Simulation summary

## tetragonal SnIn4Te5 in I4/mmm, (100) surface plane, 4.4 Å thin film
optB88-vdW results
remark: doubtful: it includes the strain energy of another functional's geometry
specific surface energy: 0.26 J/m2

## orthorhombic RhGe in Pnma, (001) surface plane, 6.5 Å thin film
r²SCAN results
remark: doubtful: it includes the strain energy of another functional's geometry
specific surface energy: 1.68 J/m2

## tetragonal Mo4Nb in I4/m, (100) surface plane, 10.6 Å thin film
HISS results
remark: doubtful: it includes the strain energy of another functional's geometry
specific surface energy: 3.67 J/m2

## Co5Pd3 in R3m, (11-20) surface, 3.9 Å film
MACE-MPA-0 (machine-learned potential) results
specific surface energy: 1.91 J/m2

## rhombohedral Ga3InPAs3 in R3m, (11-20) surface plane, 8.1 Å thin film
r²SCAN results
specific surface energy: 0.63 J/m2

## Ag2MnCr2S6 in C2/m, (010) surface, 5.1 Å film
r²SCAN results
remark: doubtful: the run may have ended in a false, metastable or unconverged electronic or spin state
specific surface energy: 0.87 J/m2

## orthorhombic TiSc2O5 in Cmcm, (001) surface plane, 20.0 Å thin film
r2SCAN+D3(BJ) results
specific surface energy: 1.39 J/m2

## orthorhombic AlCoRu in Cmcm, (001) surface plane, 4.2 Å thin film
LDA results
remark: doubtful: it includes the strain energy of another functional's geometry
specific surface energy: 2.36 J/m2

## trigonal Y2SrS3 in P-3m1, (11-20) surface plane, 7.9 Å thin film
MS-B86bl results
remark: doubtful: it includes the strain energy of another functional's geometry
specific surface energy: 0.90 J/m2

## hexagonal Al2Cu3Ti in P63/mmc, (10-10) surface plane, 7.1 Å thin film
r²SCAN results
specific surface energy: 1.97 J/m2

## Ba2CdB2O6 in C2/m, (100) surface, 12.7 Å film
MACE-MPA-0 (machine-learned potential) results
specific surface energy: 0.73 J/m2

## monoclinic RhCu2Se4 in P2/m, (001) surface plane, 11.4 Å thin film
r²SCAN results
specific surface energy: 0.50 J/m2